According to HSE06 with spin–orbit coupling, hole-type charge carriers in monoclinic Al₂P₄Sr₃ (C2/c, No. 15) has a S at carrier concentration 1e+18 cm⁻³ and T = 600 K of 525 μV K⁻¹, a S at carrier concentration 1e+19 cm⁻³ and T = 600 K of 330 μV K⁻¹, a S at carrier concentration 1e+20 cm⁻³ and T = 600 K of 152 μV K⁻¹ and a S at carrier concentration 1e+21 cm⁻³ and T = 600 K of 40 μV K⁻¹.
At the HSE06 with spin–orbit coupling level, hole-type charge carriers in monoclinic ordered Mg₀.₂₅Zn₀.₇₅WO₄ (P2, No. 3) shows a S at carrier concentration 1e+18 cm⁻³ and T = 600 K of 782 μV K⁻¹, a S at carrier concentration 1e+19 cm⁻³ and T = 600 K of 583 μV K⁻¹, a S at carrier concentration 1e+20 cm⁻³ and T = 600 K of 386 μV K⁻¹ and a S at carrier concentration 1e+21 cm⁻³ and T = 600 K of 195 μV K⁻¹.
At the HSE06 with spin–orbit coupling level, electron transport in monoclinic Ba₂GaPSn (P2₁/m, No. 11) shows a S at carrier concentration 1e+18 cm⁻³ and T = 600 K of 55 μV K⁻¹, a S at carrier concentration 1e+19 cm⁻³ and T = 600 K of -190 μV K⁻¹, a S at carrier concentration 1e+20 cm⁻³ and T = 600 K of -223 μV K⁻¹ and a S at carrier concentration 1e+21 cm⁻³ and T = 600 K of -65 μV K⁻¹.
According to r2SCAN with spin–orbit coupling, electron transport in cubic Cl₆Rb₃Sc (Fm-3m, No. 225) has a S at carrier concentration 1e+18 cm⁻³ and T = 600 K of -791 μV K⁻¹, a S at carrier concentration 1e+19 cm⁻³ and T = 600 K of -593 μV K⁻¹, a S at carrier concentration 1e+20 cm⁻³ and T = 600 K of -394 μV K⁻¹ and a S at carrier concentration 1e+21 cm⁻³ and T = 600 K of -193 μV K⁻¹.